Simulation summary

Within rev-vdW-DF2, an ordered monolayer of the amine C10H6F17N (R-NH2 → RNH2*, R = 1H,1H,2H,2H-perfluorodecyl) on bare anatase TiO2(101) (2.58 molecules per nm², 1 per cell) (remark: not checked against measurements) is found to have a ΔE_rxn per molecule (vs uncoated surface + gas, negative if favourable) of -1.94 eV and an energy change per unit area on reaction of the gas with the uncoated surface (negative if energy is released) of -5.0 eV/nm².
Within r2SCAN+rVV10 on rev-vdW-DF2 geometries, an ordered monolayer of the alkyne C8H6 (R-C≡CH → RCC* + ½ H2, R = phenyl) on bare Ru(0001) (3.17 molecules per nm², 1 per cell) (remark: not checked against measurements) is found to have a ΔE_rxn per molecule (vs uncoated surface + gas, negative if favourable) of -3.13 eV and a work function of the unfunctionalized surface of 5.17 eV.
Within r2SCAN+rVV10 on rev-vdW-DF2 geometries, an ordered monolayer of the thiol C8H18S (R-SH → RS* + ½ H2, R = octyl) on bare Mo(110) surface (surface density 4.77 molecules per nm², 1 in each cell) (remark: not checked against measurements) is found to have a ΔE_rxn per molecule (vs uncoated surface + gas, negative if favourable) of -3.25 eV and a work function of the unfunctionalized surface of 4.76 eV.
Within BEEF-vdW on rev-vdW-DF2 geometries, an ordered monolayer of the phosphonic acid C18H39O3P (R-PO(OH)2 → RPO3H* + H*, R = octadecyl, H* on a surface anion) on bare α-Al2O3(0001) (2.56 molecules per nm², 1 per cell) (remark: not checked against measurements; protons moved, so the layer isn't quite the equation's product; includes a rearrangement of the surface) is found to have a ΔE_rxn per molecule (vs uncoated surface + gas, negative if favourable) of -5.15 eV.